DFT results

| formula | symmetry | theory | volume [Å³/atom] |
|---|---|---|---|
| calcium silver selenide CaAg2Se2 | P-3m1, trigonal | DFT (PBEsol) | 22.2 |